Task: estimate the r2SCAN with HSE06 band edges result for a Mn atom occupying a Ba lattice site (Mn<sub>Ba</sub>) in Ba<sub>3</sub>P<sub>6</sub>O<sub>6</sub>N<sub>8</sub> (P-3) (2d position (1/3, 2/3, 0.11), host decomposition products as chemical reservoirs) (remark: further charges may be stable).
Answer: defect formation energy with E<sub>F</sub> halfway between the VBM and CBM 3.48 eV

Task: estimate the r2SCAN + SOC result for VMnAlB<sub>2</sub> (Amm2).
Answer: m<sub>L</sub>(Mn) with spins along the a direction 0.019 Bohr magnetons, V orbital magnetic moment (spin quantization axis along [0 1 −0.18]) -0.008 Bohr magnetons and Mn orbital magnetic moment (spin quantization axis along [0 1 −0.18]) 0.017 Bohr magnetons